Computed values

DFT-r2SCAN predicts that the (10-10) PdNiSn<sub>2</sub> surface [P-3m1] (film 10.4 angstroms in thickness) has a surface energy of 1.09 J/m2.
rigid-ion Morse (force field) gives the (010) surface of ZrO2 [C2/m] (7.4 Å film) a surface energy of 2.40 J/m2. Measurements on ZrO2 (amorphous) find a mean surface energy of 0.7 J/m² (surface enthalpy, derived from calorimetric data).
DFT-HSE06 gives the (010) SrAgCrTe<sub>3</sub> surface [P2<sub>1</sub>/m] (film 4.2 angstroms in thickness) (remark: doubtful: it includes the strain energy of another functional's geometry) a surface energy of 0.35 J/m2.
DFT-r2SCAN gives the (100) surface of Hf2N2Se [Immm] (3.6 Å film) a surface energy of 1.26 J/m2.
r2SCAN+D3(BJ) gives the (100) In<sub>3</sub>Ga<sub>2</sub>As<sub>5</sub> surface [C2] (film 14.0 angstroms in thickness) a surface energy of 1.14 J/m2.
DFT (LDA) gives the (100) BaRhGe<sub>3</sub> surface [I4mm] (film 6.8 angstroms in thickness) (remark: doubtful: it includes the strain energy of another functional's geometry) a surface energy of 1.07 J/m2.
DFT-r2SCAN gives the (010) CuInSTe surface [Cc] (film 8.2 angstroms in thickness) a surface energy of 0.39 J/m2.
DFT (LDA) gives the (11-20) GaAlP<sub>2</sub> surface [R-3m] (film 5.8 angstroms in thickness) (remark: doubtful: it includes the strain energy of another functional's geometry) a surface energy of 1.15 J/m2.
DFT-PBEsol predicts that the (100) NaAlI<sub>4</sub> surface [I-4] (film 7.1 angstroms in thickness) has a surface energy of 0.02 J/m2.
DFT-r2SCAN predicts that the (100) surface of Mo2N [Pmmn] (7.2 Å film) has a surface energy of 2.84 J/m2.
HSEsol gives the (11-20) YLuO<sub>3</sub> surface [R3c] (film 11.4 angstroms in thickness) (remark: doubtful: it includes the strain energy of another functional's geometry) a surface energy of 1.50 J/m2.
DFT-HSE06 predicts that the (100) HfRh<sub>2</sub>Al<sub>5</sub> surface [I4/mmm] (film 8.1 angstroms in thickness) (remark: doubtful: it includes the strain energy of another functional's geometry) has a surface energy of 2.03 J/m2.